[v2-sregTM] CuPdHfSi2 (#119), (100) face, 7.5 Å film: calculated band gap = 0.0 eV
[rigid-ion Morse (force field)] ZnSnO3 (zinc tin trioxide) (#30): shear modulus (Hill average) = 77.43 GPa, Young's modulus (Hill average) = 199.5 GPa, Poisson's ratio (Hill average) = 0.288, longitudinal speed of sound in a polycrystal = 6.064 km/s, transverse speed of sound in a polycrystal = 3.307 km/s, elastic Debye temperature = 495.5 K
[DFT-PBEsol] NbAsO5 (P4/n), (100) surface, 13.2 Å film: calculated smallest direct gap = 2.546 eV
[DFT-PBEsol] In4NPAs2 (Pmm2), neutral P-on-In antisite (next to 2 N), 32-atom cell, from the pure elements: formation energy = 1.0 eV
[HSEsol] PtSr2NSb (#123), neutral N monovacancy (VN), 30-atom cell: density of states within about 0.4 eV of the Fermi level = 0.271 states/eV per atom
[DFT-r2SCAN] Ga4Y3La (#123): density of states within about 0.4 eV of the Fermi level = 0.458 states/eV per atom
[DFT (LDA)] ZrCuGa (Pnma), (010) surface, 6.2 Å film: density of states within about 0.2 eV of the Fermi level = 0.927 states/eV per atom
[DFT-PBEsol] Zn2AgSc (#216): bulk modulus = 98 GPa
[DFT-HSE06] CaBaO2 (#62), (010) face, 3.7 Å film: ionization potential = 3.1 eV
[DFT-r2SCAN] In3Pt2 (#164), substitutional Tl impurity at the In site (TlIn) (11-fold site), 1 in 18: substitution energy = 1.0 eV
[EAM (force field)] Al3Cu2Ni2 (#160), (11-20) face, 6.7 Å film: surface energy = 1.4 J/m2
[HISS] NiAs-type CoSb (P63/mmc), (11-20) surface, 7.6 Å film: density of states within about 0.4 eV of the Fermi level = 0.400 states/eV per atom